Calculated properties

Calculations on the NbInS2(11-20) surface [P-6m2] (8.2 Å thin film) with r2SCAN yield an E_surf of 1.19 J/m^2.

Calculations on a Sr-on-Ca substitution (Sr_{Ca}) (next to 7 Se) in CaAsSe3 [P1] (Sr doping level: 25%) with HSE06 yield an a of 6.130 angstrom, a lattice parameter b of 5.794 angstrom, a unit cell dimension c of 8.325 angstrom, a doped-site bond distance d_avg, averaged over the 7 nearest neighbours of 3.198 angstrom and a ΔV_atom/V_atom of -0.327 %.

Calculations on InPS2Se2 [P1] with HSE06 yield a calculated largest Eg near the Fermi energy of 2.902 eV and a calculated E_gap (HOMO-LUMO) of 2.902 eV.

Calculations on a Zn-on-Cu substitution (Zn_{Cu}) in HfPt6Cu [P4/mmm] (1 in every 4 substituted) with MACE-MPA-0 (machine-learned potential) yield a substitutional energy of -1.03 eV.

Calculations on K2In2IBr5 [P1] with SCAN+rVV10 (remark: doubtful: it includes the strain energy of another functional's geometry) yield an energy relative to the composition-weighted average of KInI3 and KInBr3 in their R3 forms of 4.555 meV atom⁻¹.

With r2SCAN, we obtain for Sc4Hf4Co3IrCu4 [P-43m] a density of states N(E) averaged over approximately EF ± 0.4 eV of 0.668 states/eV per atom.

With r2SCAN, we obtain for the MgTlO6I(11-20) surface [P312] (7.8 Å thin film) a mean NN distance of 1.893 angstrom, a z_max − z_min of the slab's atomic positions of 7.538 angstrom and a minimum nearest-neighbour distance of 1.784 angstrom.

With LDA, we obtain for a Pt-on-Be substitution (Pt_{Be}) in orthorhombic BeSiN2 [Pna21] (1 in every 8 substituted) (remark: doubtful: the moment doesn't fit the electron count, so bands are partly filled on this k-mesh) a net spin magnetisation per cell of 1.778 μ_B and a largest atomic spin magnetic moment of 0.878 μ_B.

With r2SCAN, we obtain for In2SbAsS6Se2 [P1] (remark: doubtful: two programs disagree under PBEsol) an effective mass of electrons of 0.94 m0.

With r2SCAN, we obtain for a neutral interstitial Li atom (Li_{i}) in Ga4N3P [Pmn21] (supercell size: 32 atoms, reference: pure elements) a ΔEf of 1.65 eV.

With AM05, we obtain for a neutral C interstitial (C_{i}) in YPt2B2C [I4/mmm] (supercell size: 30 atoms, reference: pure elements) (remark: doubtful: it includes the strain energy of another functional's geometry) a ΔEf of 2.75 eV.

Calculations on the (010) surface of Sc2Zr2O7 [C2/m] (8.9 Å film) with HSE12 yield a calculated smallest direct gap of 6.013 eV.